DFT results

anisotropic Eliashberg theory in r2SCAN predicts that Ba2TaO4 in I4/mmm has a superconducting temperature by anisotropic Eliashberg theory in r2SCAN of 0.3 K. anisotropic Eliashberg theory in r2SCAN gives TaMoN in P4/nmm a superconducting temperature by anisotropic Eliashberg theory in r2SCAN of 5.7 K.